First-principles data

With r2SCAN, we obtain for NbBO4 in I41/amd a mass per unit volume of 5.23 g/cm^3, an energy relative to competing phases of -46 meV/atom and a crystal binding energy relative to isolated atoms of 6.76 eV per atom. As measured, NbBO4 (I41/amd) has a density of 5.27 g/cm³ (zircon type, X-ray density).
Calculations on double perovskite MnNiBi$_2$O$_6$ in P2$_1$/c with r2SCAN yield a mass per unit volume of 9.06 g/cm^3, an energy relative to competing phases of 27 meV/atom and a crystal binding energy relative to isolated atoms of 4.44 eV per atom.
Calculations on Rh$_2$CoSe$_4$ in C2/m with r2SCAN yield a mass per unit volume of 7.41 g/cm^3, an energy relative to competing phases of 34 meV/atom, a crystal binding energy relative to isolated atoms of 4.11 eV per atom and an electronic DOS g(E$_F$) of 0.02 per eV per atom.
Calculations on ZnKSb in P$\bar{6}$m2 with r2SCAN yield a mass per unit volume of 3.97 g/cm^3, an energy relative to competing phases of 12 meV/atom and a crystal binding energy relative to isolated atoms of 2.13 eV per atom.
Calculations on pyrochlore Sn$_2$Nd$_2$O$_7$ with r2SCAN yield a mass per unit volume of 7.08 g/cm^3 and an energy relative to competing phases of -123 meV/atom.
With r2SCAN+rVV10, we obtain for Th2OsSn in Fm-3m a mass per unit volume of 12.70 g/cm^3, an energy relative to competing phases of 451 meV/atom, a crystal binding energy relative to isolated atoms of 6.26 eV per atom and an electronic DOS g(E$_F$) of 0.76 per eV per atom.
Calculations on Gd2BiO2 in I4/mmm with r2SCAN yield a mass per unit volume of 8.85 g/cm^3, an energy relative to competing phases of -93 meV/atom, a crystal binding energy relative to isolated atoms of 6.07 eV per atom and an electronic DOS g(E$_F$) of 0.13 per eV per atom.
Calculations on Ru$_3$Si in P4/mmm with r2SCAN yield a mass per unit volume of 10.59 g/cm^3, an energy relative to competing phases of 76 meV/atom, a crystal binding energy relative to isolated atoms of 6.14 eV per atom and an electronic DOS g(E$_F$) of 0.61 per eV per atom.
Calculations on PtBa$_2$H$_6$ in Cmce with r2SCAN yield a mass per unit volume of 6.07 g/cm^3, an energy relative to competing phases of -21 meV/atom and a crystal binding energy relative to isolated atoms of 3.31 eV per atom.
Calculations on alpha-CdO₄S with r2SCAN yield a mass per unit volume of 4.71 g/cm^3, an energy relative to competing phases of -92 meV/atom and a crystal binding energy relative to isolated atoms of 4.10 eV per atom. As measured, it has a density of 4.7 g/cm³ (288 K).
With r2SCAN, we obtain for Ag2MgSiSe3S in Pc a mass per unit volume of 4.59 g/cm^3, an energy relative to competing phases of 24 meV/atom and a crystal binding energy relative to isolated atoms of 3.50 eV per atom.
Calculations on Sc$_4$LiO$_5$ in I4/m with r2SCAN yield a mass per unit volume of 4.22 g/cm^3, an energy relative to competing phases of 47 meV/atom, a crystal binding energy relative to isolated atoms of 6.37 eV per atom and an electronic DOS g(E$_F$) of 0.29 per eV per atom.